Calculated properties

When an O atom (neighbours Ga at 1.81 Å (which has 4 O), In at 2.07 Å (6 O), In at 2.17 Å (5 O)) in amorphous In-Ga oxide (In:Ga = 1:1) (defect-free, quenched sample 5, 1 eV broadening, energy scale calibrated to ZnO's measured peak) is calculated with r2SCAN with a full core hole (remark: such values missed their lab check; a learned potential made the glass), the leading-edge position of the O K-edge XAS at σ_abs = 0.25 Mb is 531.94 eV, the centre of gravity of the oxygen K-edge X-ray absorption spectrum over 528–548 eV is 538.60 eV, the energy position of peak 1 of 4 in the O K-edge X-ray absorption near-edge structure is 533.3 eV, the O K-edge photoabsorption peak location (no. 2 of 4) is 535.0 eV, the O K-edge absorption peak energy (3rd of 4 peaks) is 538.9 eV and the energy position of peak 4 of 4 in the O K-edge X-ray absorption near-edge structure is 541.7 eV.

We ran r2SCAN+rVV10 on r2SCAN geometries on the recoil ejection of H from the surface of H-terminated Si₀.₅Ge₀.₅(100)-(2×1) (one H per dimer atom) after addition of 3.3 HCl per nm² (T = 0 K, cell area A = 1.22 nm², outward recoil ⊥ surface, H bound to 1 surface Ge, height −2.10 Å relative to the topmost atom) (remark: not checked against measurements) and found that its vertical dissociation energy for removing a neutral hydrogen atom at fixed geometry is 3.20 eV.

We ran harmonic transition-state theory on RPBE//rev-vdW-DF2 on the reaction Rh(CH2CHCHCH2)(Cp)* → Rh(CH2CHCHCH2)* + (Cp)* on Rh(111) precovered with 1.9 (Cp) per nm² (1.57 nm² cell) (remark: no saddle, as the path falls straight to the products; may be too fast, as any rise to the separated fragments isn't counted) and found that its log10(reaction probability per collision from the gas) at 300 °C, site blocking by the layer ignored is -18.2.

When a Be_Nb center in B-niobia is calculated with DD-RSH-CAM (remark: this charge state isn't settled), the d_min(Be–O), q = +3 is 1.62 Å, the displacement of Be from the lattice site in charge state +3 is 1.62 Å, the d_min(Be–O), q = +2 is 1.52 Å, the displacement of Be from the lattice site in charge state +2 is 1.41 Å, the d_min(Be–O), q = 0 is 1.59 Å and the displacement of Be from the lattice site in charge state 0 is 0.98 Å.

When a Zn atom (neighbours O at 2.02, 2.05, 2.07, 2.11 and 2.42 Å; H at 1.85 Å; nearest metal Ga at 2.82 Å; 1.85 Å from the defect) at interstitial H (charge -1; as H on metal; nearest metals Zn at 1.9 Å, Ga at 2.0 Å, In at 2.1 Å, In at 3.1 Å and In at 3.1 Å) in amorphous In-Ga-Zn oxide (In:Ga:Zn = 10:1:1) is calculated with r2SCAN ΔSCF (remark: not checked against measurements; a learned potential made the glass; usually not the lowest form at this charge; without the cell's charged background, about 0.2 eV higher per unit of positive charge), the Zn 2p core-level binding energy shift relative to the Zn average in the defect-free film is 0.34 eV.

When interstitial Re in ZrSi2 (space group Cmcm) is calculated with RPBE on r2SCAN geometries (remark: not checked against measurements), the solution energy of Re relative to bulk Re is 0.65 eV.

When F on O's site next to La on Hf's site in HfZrO4 (space group Pc) (polar orthorhombic phase, Hf and Zr in alternate (001) planes, charge -1, spin 1/2, on the O site with 1 Hf and 2 Zr at a mean 2.11 Å, about C1 symmetry, nucleus: Zr with 7 O at 2.07 to 2.21 Å, 3.31 Å from the atom with the most spin) is calculated with r2SCAN on HSE06 geometries (remark: hardly checked against measurements for such a metal; the orbital term is left out, and may be large; the isotropic part lacks core polarization; in a test radical the isotropic part was over 25% off the all-electron value), the axial hyperfine parameter b of ⁹¹Zr (defined by A∥ = a + 2b) is -3.33 MHz.

We ran harmonic transition-state theory on r2SCAN+rVV10//rev-vdW-DF2 on the reaction AlH₃* + CuCl* → AlH₃Cl* + Cu* on Al/Cu-terminated η2-CuAl(001) (axes b < c < a) (remark: the same calculation in rev-vdW-DF2 missed its lab check on barriers; a lower path, on which other bonds change too, may exist) and found that its log10(kf/s⁻¹) at 200 °C, per site at unit coverages is 5.2, its log10(kf/s⁻¹) at 300 °C, per site at unit coverages is 6.5, its log10(kf/s⁻¹) at 400 °C, per site at unit coverages is 7.4 and its 300 °C reverse rate constant per site at unit coverages, log10(k/s⁻¹) is 8.3.

When a Ga atom (neighbours O at 1.81, 1.82, 1.83 and 1.88 Å; nearest metal Zn at 3.12 Å; 2.46 Å from the defect) at interstitial H (charge +1; as a hydroxyl; nearest metals Zn at 2.5 Å, Ga at 2.5 Å, Ga at 2.5 Å, Ga at 2.6 Å and Zn at 2.8 Å) in a-Ga-Zn-O (cation ratio Ga:Zn = 1:1) is calculated with LAK on r2SCAN geometries (remark: such values missed their lab check; a learned potential made the glass; includes a lasting rearrangement of the glass), the ⁷¹Ga quadrupole coupling constant (C_Q) is -8.2 MHz and the quadrupole asymmetry parameter η is 0.59.

We ran ωB97X-D3(BJ) on gaseous Mo(N(CH3)2)Cp(CO)2 and found that its magnitude of the dipole moment is 3.92 D.

When an O atom (bonded to 2 In, 1 Ga and 1 Zn at 1.93 to 2.21 Å) in amorphous In-Ga-Zn-O (In:Ga:Zn = 3:2:1) (quenched, defect-free, sample ID 5) is calculated with LAK on r2SCAN geometries (remark: such values missed their lab check; a learned potential made the glass), the nuclear quadrupole coupling constant C_Q of ¹⁷O is 2.71 MHz.

When the homogeneous gas-phase protolytic reaction between Ru(OH)F₄ and H₂O producing Ru(OH)₂F₃ and HF is calculated with PBE0-D3(BJ)//ωB97X-D3(BJ) (remark: the same calculation in ωB97M-V missed its lab check on transition metals' reaction enthalpies), the ΔrH(298 K) is -19.3 kJ mol⁻¹.

When the O_P-V_Ga complex in zinc-blende gallium(III) phosphide (charge -1, spin 1/2, about C1 symmetry, nucleus: Ga with 4 P at 2.33 to 2.38 Å, 2.33 Å from the atom with the most spin) is calculated with DD-PBE0 on HSE06 geometries, the Voronoi spin population of the atom is 0.009 electrons.

We ran r2SCAN on r2SCAN+rVV10 geometries on a surface O atom (bonded to H and 2 Hf, and to Hf of the adsorbate; 0.2 Å above the adsorbate-free surface's top heavy atom) beside the adsorbed product of the step O-Hf(NMe2)3* + H2O → O-Hf(NMe2)2(OH)* + HNMe2 (earlier: Hf(NMe2)4 binds at O-H and loses NMe2 as HNMe2) on hydroxylated monoclinic HfO₂ (001) facet with 7.6 μ-OH groups per nm² (adsorbate coverage of 0.95 per nm²) (remark: the product may have lower forms) and found that its ground-state Bader charge of O is -1.36 e and its net Bader charge of the core-ionized oxygen atom, core-hole charge included is -1.02 e.

When the Ca_Ga-Si_Ga complex in wurtzite gallium(III) nitride (charge +1, spin 1/2, about C1 symmetry, nucleus: Ga with 4 N at 1.92 to 1.98 Å, 1.98 Å from the atom with the most spin) is calculated with DFT-HSE06 (remark: the isotropic part lacks core polarization), the isotropic hf interaction constant a of ⁶⁹Ga is -82.0 MHz and the anisotropic part (A∥ − a_iso)/2 of the ⁶⁹Ga hyperfine interaction is -2.04 MHz.

We ran PBEsol on r2SCAN geometries on Au on C's site in HfC (space group Fm-3m) (rich limits set by the pure elements or spontaneous vacancies, ignoring other compounds) (remark: not checked against measurements) and found that its defect formation energy of dissolved Au, Hf-rich chemical potentials, bulk Au reference is 3.23 eV and its defect formation energy of dissolved Au, C-rich chemical potentials, bulk Au reference is 4.45 eV.

We ran DLPNO-CCSD(T)/CBS//B3LYP-D4 plus ωB97M-V/SMD solvation on the aqueous reaction H2O2 + Ta(O)(OH)2(NHTa(O)(OH)2) → Ta(O)(OH)2(NH2) + Ta(O)(OH)2(OOH) (undissociated molecules at 1 mol/L in pure water, no explicit solvent) (remark: checked against only a few measurements) and found that its free-energy change ΔG from reactants to products at 25 °C is -28.2 kJ mol⁻¹.

We ran binary-encounter-Bethe (BEB) theory on G0W0 levels//ωB97X-D3(BJ) on gaseous Ti(SH) (name: (sulfanyl)titanium) (remark: not checked against measurements) and found that its ionization rate constant Kiz for Maxwellian electrons at Te = 2 eV is 1.3e-15 m³/s, its ionization rate constant Kiz for Maxwellian electrons at Te = 3 eV is 6.4e-15 m³/s, its ionization rate constant Kiz for Maxwellian electrons at Te = 5 eV is 2.7e-14 m³/s and its ionization rate constant Kiz for Maxwellian electrons at Te = 10 eV is 1e-13 m³/s.

We ran rev-vdW-DF2 on Ti(N(CH3)2)2Cl2 adsorbed on Al-terminated Al3Ti(110) precovered with 17.1 H per nm² (1.4 nm² cell) (remark: the layer rearranges into a higher form than its reference, and a lower one may exist; the search may have missed a lower arrangement of the layer) and found that its net Bader charge of the adsorbate is -0.82 e, its ΔWF on adsorption is -0.47 eV and its highest harmonic wavenumber of the adsorbate is 3032 cm-1.

We ran BEEF-vdW on rescaled rev-vdW-DF2 geometries on subsurface interstitial H under the Al-terminated γ-TiAl(110) surface (indices of the four-atom cell, the most weakly bound atom of an adsorbed layer of 10.2 H atoms/nm² (7 per cell), with the others left on the surface, most stable site up to 2.15 Å deep) (remark: the same calculation in rev-vdW-DF2 missed its lab check on pure metals) and found that its energy referenced to hydrogen adsorbed on the surface is 0.43 eV.

When the reaction Ni(PF3)* → Ni* + PF3* on Ni-terminated δ-Ni2Si(100) (axes b < a < c) precovered with 8.6 SiCl per nm² (in-plane cell area 1.05 nm²) is calculated with RPBE//rev-vdW-DF2 (remark: the layer has a lower arrangement that the search missed; the layer rearranges into a higher form than its reference, and a lower one may exist; it binds differently on the clean surface; the clean surface's value is doubtful), the coverage-induced shift of the transition-state energy from its clean-surface value, both relative to the gas phase is 1.28 eV.

We ran ωB97X-D3(BJ) on the gas-phase ligand exchange Cu(acac)2 + AlI3 → Cu(acac)I + Al(acac)I2 (acac: acetylacetonate) and found that its change in entropy from reactants to products at 298 K and 1 bar is 9.8 J/(mol K) and its ΣZPE(products) − ΣZPE(reactants) is 2.1 kJ mol⁻¹.

We ran PBE0-D3(BJ) on r2SCAN+rVV10 geometries on one Ne atom in non-crystalline Sc₂O₃ (remark: not checked against measurements; a learned potential made the glass; in some cells one of the path's saddles is unconfirmed, so the barrier may be too low, or a lower path may be missing, or the gas only turns or shifts at the saddle) and found that its permeation energy barrier ΔE_perm (top of the easiest pathway through the glass, with the free gas as zero), median value for 5 cells is 2.70 eV and its median Ea for diffusion (highest transition state on the easiest route through the glass vs. the most stable site, n = 5 cells) is 1.84 eV.

We ran transition-state theory with Eckart tunneling on PW6B95-D3(BJ)//ωB97X-D3(BJ) on the gas-phase reaction of PtCl₂(CO)₂ with SiHCl₃ giving the oxidative-addition product PtH(SiCl₃)Cl₂(CO)₂ (remark: the same calculation in ωB97M-V missed its lab check on rates; may be far slower at low pressure) and found that its log10 of the high-pressure-limit rate constant (cm³ molecule⁻¹ s⁻¹) at 100 °C is -30.5, its log10 of the high-pressure-limit rate constant (cm³ molecule⁻¹ s⁻¹) at 200 °C is -27.2, its log10 of the high-pressure-limit rate constant (cm³ molecule⁻¹ s⁻¹) at 300 °C is -25.0 and its log10 of the high-pressure-limit rate constant (cm³ molecule⁻¹ s⁻¹) at 400 °C is -23.5.